## A-type La₂O₃, complex of an aluminum atom occupying a lanthanum lattice site and a hafnium atom occupying a lanthanum lattice site (Al_La–Hf_La), charge -1
DFT-r2SCAN results
remark: such values missed their lab check, which had only other elements
initial-state La 3d core-level shift (CLS) in binding energy vs. pristine bulk, mean over 2 atoms 3.3 Å from the defect centre: -0.06 eV
initial-state La 3d core-level shift (CLS) in binding energy vs. pristine bulk, mean over 2 atoms 3.4 Å from the defect centre: 0.03 eV
initial-state ΔBE(La 3d) vs. defect-free crystal (single atom at r = 4.3 Å from defect center): -0.23 eV
initial-state ΔBE(La 3d) vs. defect-free crystal (single atom at r = 4.7 Å from defect center): 0.13 eV

## rhombohedral perovskite AlLaO₃, antimony atom occupying an aluminum lattice site (Sb_Al), charge 0
DFT-r2SCAN results
remark: such values missed their lab check, which had only other elements
initial-state ΔBE(La 3d) vs. defect-free crystal (single atom at r = 3.2 Å from defect center): -0.10 eV
initial-state La 3d core-level shift (CLS) in binding energy vs. pristine bulk, mean over 3 atoms 3.3 Å from the defect centre: -0.09 eV
initial-state La 3d core-level shift (CLS) in binding energy vs. pristine bulk, mean over 3 atoms 3.4 Å from the defect centre: -0.38 eV
initial-state ΔBE(La 3d) vs. defect-free crystal (single atom at r = 3.5 Å from defect center): 0.02 eV
initial-state ΔBE(Al 2p) vs. defect-free crystal (single atom at r = 3.8 Å from defect center): -0.25 eV